Calculated properties

PBEsol on r2SCAN+rVV10 geometries gives an m-Hf0.5Zr0.5O2 (-111) slab in vacuum (P21/c, 6 cation layers) (Hf and Zr in alternate planes, with 2 H2O taken up on each face, doped with 1 La for Hf and 1 interstitial H per 44 Å² cell, dopants in the middle layers) (remark: not checked against measurements) a solution energy E_sol referenced to h-La2O3, H2O and m-HfO2 of 0.739 eV per La.

LDA on r2SCAN+rVV10 geometries predicts that a free-standing (111) slab of polar orthorhombic (Pca21) HfO2 with 6 cation layers (polar axis c, with 1 × (OH⁻ added on the positive face and H⁺ added on the negative face), doped with 1 La for Hf and 1 interstitial H per 45 Å² cell, dopants in the outermost cation layer at the polarization's positive face) (remark: not checked against measurements; includes a lasting rearrangement of the host) has a solution energy E_sol referenced to h-La2O3, H2O and m-HfO2 of -2.553 eV per La.